Simulation summary

According to HSE06-D3(BJ)//r2SCAN+rVV10, the etch reaction AlF3(s) + en(g) → AlF3(en)(g) (en = ethylenediamine) of bulk AlF3 in R-3c (remark: only r2SCAN+rVV10 has a lab check's verdict) has a ΔE$_{rxn}$ per atom removed (overall reaction) of 1.05 eV. At the r2SCAN level, a Ga atom (bonded to 4 O; 3.05 Å from the defect) at an O vacancy holding one H (charge +1; as H on metal; the missing O was bonded to 1 In, 1 Ga and 1 Zn; nearest metals Ga at 2.0 Å, In at 2.3 Å, Zn at 2.5 Å, Ga at 2.8 Å and Ga at 3.2 Å) in amorphous InGaZnO$_{4}$ (remark: not checked against measurements; a learned potential made the glass; without the cell's charged background, about 0.2 eV higher per unit of positive charge; with the core hole its sign may differ) shows a Ga 1s BE shift (initial state only) vs. mean Ga BE of the defect-free film of 0.17 eV and a Ga 1s binding energy shift in the initial-state approximation, relative to the same atom without the defect of 0.13 eV. According to transition-state theory on CCSD(T)//PBE0-D3(BJ), the gas-phase reaction GeH3(NHtBu) → GeH3(NH2) + Me2C=CH2 (remark: not checked against measurements) has a log10 of the high-pressure-limit unimolecular rate constant k∞ in s⁻¹ at 200 °C of -18.2, a log10 of the high-pressure-limit unimolecular rate constant k∞ in s⁻¹ at 300 °C of -12.7 and a log10 of the high-pressure-limit unimolecular rate constant k∞ in s⁻¹ at 400 °C of -8.8. At the r2SCAN+rVV10//rev-vdW-DF2 level, Ru(acac)3* → Ru(acac)2* + acac* on Ru(10-11) (acac: acetylacetonate) (remark: the same calculation in rev-vdW-DF2 missed its lab check; close to its periodic image, so may depend on the cell's size) shows an E$_{a}$ from the adsorbed reactant of 0.67 eV.